Calculated properties

| Formula | Space group | Case | Theory | Remark | Result |
|---|---|---|---|---|---|
| clean (100) surface of copper | - | Al atom (in C2H6Al; bonded to 2 C, and to 4 Cu of the surface) of the adsorbed product of the step AlMe3 → AlMe2* + Me*, adsorbed at an areal density of 0.99/nm² | RPBE ΔSCF on r²SCAN+rVV10 geometries | its lab check passed, but had no case like this; its calibration, in a metal, may not carry over; the product may have lower forms | Al 2p3/2 binding energy (referenced to the Fermi level, calibrated to one measured line) 72.40 eV |
| (100) silicon with a 2×1 dimer reconstruction and every dimer atom singly H-terminated | - | etch step (*Si)2(*SiH)SiH + Br(g) → (*Si)2(*SiH)Si• + HBr(g) (Br• taking H), periodic slab with a lateral area of 1.18 nm² | HSE06-D3(BJ)//r²SCAN+rVV10 | this method missed its lab check on barriers; a barrierless path may exist; a lower path may exist; semilocal DFT tends to lower or remove radicals' barriers; the product is barely a minimum; the saddle may be that of another motion | backward barrier from the surface-bound products 0.01 eV; overall activation barrier including desorption (largest uphill energy difference from any state to a later one) 0.34 eV |
| O interstitial near the amorphous HfO<sub>2</sub>/amorphous InGa<sub>3</sub>Zn<sub>2</sub>O<sub>8</sub> interface | - | 0.1 Å deep in amorphous HfO<sub>2</sub> measured from interface 2, +2 state with 1 Hf and 2 O neighbours, -2 state with 2 Hf and 1 In neighbours | r2SCAN | one site in one model; the same calculation in HSE06 missed its lab check | Hubbard U of the defect level, U_eff, with q = 0 as the middle charge state 1.33 eV |
| a CuInP2S6-type monolayer of CuGaP2Se6 | - | relaxed from a polar start, dipole pointing up | PBEsol with spin-orbit coupling | not checked against measurements; another form is lower than the polar one | computed band gap 0.87 eV |
| TiB<sub>2</sub> | P6/mmm, no. 191 | AlB<sub>2</sub>-type, uniaxial tension along [2-1-10], other stress components relaxed | r2SCAN | not checked against measurements; in r2SCAN an instability sets in before the peak | engineering tensile strain at peak stress 25 % |
| O vacancy in the vicinity of the a-Al<sub>2</sub>O<sub>3</sub>/a-ZrO<sub>2</sub> interface | - | distance to interface 1 = 0.0 Å, in a-Al<sub>2</sub>O<sub>3</sub>, nearest neighbors 2 × Al, 1 × Zr | r2SCAN | one site in one model; not converged with the cell's size; an unsure charge correction; a lower structure may be missing; the same calculation in HSE06 missed its lab check | Hubbard U of the defect level, U_eff, with q = +1 as the middle charge state 0.07 eV |
| low-density amorphous InGaZnO<sub>4</sub> (4.75 g/cm³) | - | In atom (bonded to 5 O; 3.82 Å from the defect) at an O vacancy holding two H (charge 0; as two H on metals; the missing O was bonded to 1 In and 3 Zn; nearest metals Zn at 1.8 Å, In at 1.9 Å, Zn at 2.0 Å, Zn at 3.2 Å and Zn at 3.2 Å) | r2SCAN | not checked against measurements; a learned potential made the glass; includes a lasting rearrangement of the glass; with the core hole its sign may differ | initial-state In 1s core-level binding energy shift relative to the In average in the defect-free film 0.27 eV; defect-induced initial-state shift in the In 1s binding energy of the same atom 0.11 eV |
| Ga<sub>2</sub>Te<sub>3</sub> monolayer in the α-In<sub>2</sub>Se<sub>3</sub> structural family | - | geometry optimized from a polar guess, CN 4 metal at the bottom and CN 6 metal at the top | LDA | not checked against measurements; rough, as the gap is nearly or fully closed; the polar form is unstable; another form is lower than the polar one | E<sub>v</sub> vs. top-surface vacuum level -5.225 eV; E<sub>CBM</sub> w.r.t. the vacuum above the top surface -5.143 eV |
| Ir growth on Ir(111) by thermal ALD, half-cycle A: Ir(CH<sub>2</sub>CHCH<sub>2</sub>)(CO)<sub>3</sub>, half-cycle B: O<sub>3</sub> | - | doses: 10 Pa for 2 s then 100 Pa for 10 s, with 5 s purges | a mean-field microkinetic model on optB88-vdW//rev-vdW-DF2 (worse than guessing on published processes) | this model missed its lab check; the model has no sink for the precursor's carbon, so any that stays limits growth; saturation is unsure, as dense layers rebuild the surface; no growth of Ir, with solid IrO2 favoured; that may be false, as this functional puts deposition too far uphill; a gap in growth may be false, as a full layer can jam in the model | net number of Ir atoms deposited per unit area per cycle at 100 °C 0.00 atoms/nm² |
| WSi<sub>2</sub> | - | ledge along [3-31] on the (110)-oriented surface, C11b structure, no reconstruction, single-height steps on vicinal (5 4 -3) with 10.2 Å wide terraces | PBEsol | the same calculation in r2SCAN+rVV10 missed its lab check | step formation energy E<sub>step</sub> per unit cell along the step 1081 meV; step energy per unit length 137.8 meV/Å |
| InP | F-43m, no. 216 | ordered alloy with Mg substituting for 1 of 8 In atoms, F-43m In<sub>7</sub>MgP<sub>8</sub> cell, zero net charge, (111)[11-2] shear deformation with all other strains free to relax | PBEsol | not checked against measurements; earlier instabilities weren't tested | ideal shear strength (first maximum of the true stress) 3.22 GPa; critical engineering shear strain at the stress peak 31.5 %; relative change in ideal shear strength τ<sub>max</sub> vs. the pure host -19.0 % |
| pristine rutile GeO<sub>2</sub>(110) after substitution of 2 F for each of 2.8 O/nm² | - | reaction O(surface) + 2 HF(g) → 2 F(surface) + H2O(g), lateral cell area of 1.07 nm² | rev-vdW-DF2//r²SCAN+rVV10 | not checked against measurements; sensitive to the slab's thickness | mean energy change of the reaction on going from zero to this coverage -1.26 eV; mean differential reaction energy over the coverage step from 1.9 per nm² to this coverage -1.11 eV |
| YAG (Y3Al5O12) | Ia-3d | Re on Al's site, on the 16a site with 6 O neighbours at a mean 1.92 Å | r²SCAN with HSE06 band edges | spin-orbit coupling matters here, and is left out; less sure for a partly filled d or f shell; an unsure finite-size correction; the carriers may be the host's own; a charge may not be stable; the host's gap may be too narrow | (4+/3+) CTL above the VBM 0.65 eV; (4+/3+) CTL below the CBM 5.60 eV |
| the aqueous cleavage of the W-O bond of WO2(OH)-OWO2OH (a cluster model of WO3) by water | - | 1 further explicit water, in pure water, hydrolysis | LC-ωPBE-D3(BJ)/SMD//B3LYP-D4 | this method missed its lab check; the change with temperature is unreliable; the metal has fewer neighbors than in many solids, so may react far more easily than its film; the metal may hold too few waters; ωB97M-V's barriers on metals are below measured ones; forms with a further bridge, which can be much lower, were left out | log10 of the Eyring rate constant per bond (s⁻¹) in pure water at 80 °C 7.2; log10 of the Eyring rate constant per bond (s⁻¹) in pure water at 160 °C 8.0 |
| amorphous-phase GeS<sub>2</sub> | - | one HF molecule, diffusion bottleneck in a single cell, its center 2.71 Å from the closest atom of the guest-free glass, closest contact d(H–S) = 2.42 Å | r²SCAN on r²SCAN+rVV10 geometries | not checked against measurements; a learned potential made the glass | permeation barrier (highest point on the lowest-barrier path through the glass, relative to the free gas) 0.00 eV; migration barrier from the lowest-energy site to the highest saddle point on the most favorable path through the glass 0.33 eV |
| β-Si<sub>3</sub>N<sub>4</sub>(0001) with 6.0 F and 6.0 NH per nm² | - | Al atom (bonded to 2 C and Cl, and to F of the surface) of intact adsorbed AlMe2Cl, adsorbed at an areal density of 0.67/nm² | r²SCAN on r²SCAN+rVV10 geometries | - | Q<sub>Bader</sub> of Al (ground state) 2.32 e; final-state Bader charge of Al, including the core-hole charge 2.44 e; adsorbate's uptake of Bader electrons in response to core ionisation (overstates the charge transfer) 0.09 |
| amorphous La2Si2O7 | - | one Ar atom, at one cell's bottleneck, in a ring of 4 La, 1 Si and 5 O atoms, centred 1.68 Å from the nearest atom of the undisturbed glass, closest contact Ar to O 2.60 Å | r²SCAN+rVV10 | not checked against measurements; a learned potential made the glass; bonds of the glass change; one of the path's saddles is unconfirmed, so the barrier may be too low | permeation barrier (highest point on the lowest-barrier path through the glass, relative to the free gas) 2.38 eV; migration barrier from the lowest-energy site to the highest saddle point on the most favorable path through the glass 1.84 eV; zero-point energy correction to the permeation barrier 0.03 eV |
| ferroelectric orthorhombic HfO<sub>2</sub> | - | Hf-site In, spin state with total moment 0 μB for defect charge -1 and 1 μB for defect charge -2 | HSE06 | one charge is never the lowest (negative U); from an extrapolated curve; such barriers missed their lab check, and real ones can be far lower | classical barrier to electron trapping by the defect in charge state -1, from configuration-coordinate curves 0.21 eV; E<sub>b</sub> (Marcus), electron capture, q = -1 0.23 eV |
| amorphous In-Zn oxide (In:Zn = 2:1) | - | In atom (bonded to 6 O at 2.10 to 2.28 Å), defect-free, quenched sample 4 | HSE06 on r²SCAN geometries | such values missed their lab check, which had only other elements; a learned potential made the glass | quadrupole coupling constant C_Q of ¹¹⁵In -173 MHz |
| F on O's site in amorphous In-Ga-Zn oxide (In:Ga:Zn = 3:1:2) | - | at an O site originally bonded to In at 2.09 Å, In at 2.10 Å, In at 2.15 Å | HSE06 | a learned potential made the glass; not checked against measurements; one site in one model | Fermi level, counted upwards from the conduction band minimum, at which the ion takes two electrons and parts into a neutral O vacancy and a distant ion (charge +1) 0.78 eV |
| reaction RuCl2(CO)3* → RuCl2(CO)2* + CO* on Ru/Si-terminated CsCl-type RuSi(110) precovered with 6.2 CH3 per nm² | - | simulation cell of 0.97 nm² in the surface plane | harmonic transition-state theory on r²SCAN+rVV10//rev-vdW-DF2 | the same calculation in rev-vdW-DF2 missed its lab check on clean surfaces' barriers; the surface itself rearranges; the layer rearranges into a higher form than its reference, and a lower one may exist; may be too fast, as any rise to the separated fragments isn't counted | log10 of the reactive uptake coefficient at 300 °C, excluding site blocking by the layer 0.0 |
| bare bixbyite In2O3(111) | - | surface In atom (bonded to 5 O, and to S of the adsorbate; 1.2 Å below the adsorbate-free surface's top heavy atom) beside intact adsorbed EtSH, coverage 0.56 per nm² | r²SCAN ΔSCF on r²SCAN+rVV10 geometries | its lab check passed, but had no case like this; at best metastable, as a reacted form is lower | In 3d5/2 relative binding energy (substrate line set to zero) 0.23 eV; initial-state In 3d5/2 chemical shift referenced to the substrate signal 0.23 eV; final-state (screening) contribution to the In 3d5/2 binding energy shift from the substrate line 0.00 eV |
| In-Ga-Zn oxide (amorphous, 2:1:2 metal atomic ratio) | - | Zn atom (bonded to 4 O; 3.69 Å from the defect) (the lower in coupling of 2 such) at an O vacancy (charge 0; the missing O was bonded to 1 In and 3 Zn; nearest metals Zn at 1.5 Å, In at 1.9 Å, Zn at 2.3 Å, Zn at 2.5 Å and Zn at 3.7 Å) | LAK on r²SCAN geometries | such values missed their lab check; a learned potential made the glass | C_Q (e²qQ/h) of ⁶⁷Zn -24.8 MHz |
| gaseous ReMe | - | name: methylrhenium | binary-encounter-Bethe (BEB) theory on G0W0 levels//ωB97X-D3(BJ) | not checked against measurements | 50 eV total electron ionisation (EI) cross-section 10.8 Å²; 70 eV total electron ionisation (EI) cross-section 10.9 Å²; 100 eV total electron ionisation (EI) cross-section 10.2 Å²; 200 eV total electron ionisation (EI) cross-section 7.79 Å²; 500 eV total electron ionisation (EI) cross-section 4.47 Å²; 1000 eV total electron ionisation (EI) cross-section 2.69 Å² |